Computed values

monoclinic In2PbI4 in C2/m / hybrid DFT (HSE06) / calculated smallest direct gap 2.391 eV
KNaBaSn in F-43m / TASK / calculated smallest direct gap 1.920 eV
orthorhombic zinc orthostannate (Zn2SnO4) in Cmmm / DFT-PBEsol / calculated smallest direct gap 0.748 eV
rhombohedral ordered Ga0.5Al0.5As0.5Sb0.5 in R3m, (0001) in-plane biaxial strain of -3%, no out-of-plane cell relaxation / N12-SX / calculated smallest direct gap 0.456 eV